Computed values

Q: What does DFT-HSE06 give for an In vacancy near the Al$_2$O$_3$/cation-terminated In$_{0.5}$Ga$_{0.5}$As(001) interface (9.3 Å into the In0.5Ga0.5As from interface 2, the lower cation-terminated (001) face of In0.5Ga0.5As against Al2O3, at a site bonded to 4 As) (remark: one site in one model; a metastable level; the defect moves or rebonds away from this site; not converged with the cell's size; this method missed its lab check)?
A: The energy of the 0/-1 transition level relative to the valence-band edge of In$_{0.5}$Ga$_{0.5}$As is 0.25 eV, the trap depth below the In$_{0.5}$Ga$_{0.5}$As conduction band edge, 0/-1 transition is 0.27 eV, the E(0/-1) − E$_V$, with E$_V$ of amorphous Al$_2$O$_3$ is 2.12 eV and the (0/-1) charge transition level below the CBM of amorphous Al$_2$O$_3$ is 3.32 eV.